Computed values

compound; system; functional; remark; forward activation barrier from the adsorbed reactant [eV]
MoN(CO)* dissociation into MoN* and CO* on Mo(110); -; rev-vdW-DF2; "this method missed its lab check; the saddle is mainly another motion than the bond's breaking; the top lies below the separated reactants or products"; 0.52
reaction Ru(C6H6)(chd)* → Ru(cyclo[CH2CHCHCHCHCH])(C6H6)* + H* on Ru(0001) precovered with 3.8 NH per nm²; 1.59 nm² cell, chd: 1,3-cyclohexadiene; RPBE//rev-vdW-DF2; the reactant is unbound in this method, so this means little; 0.72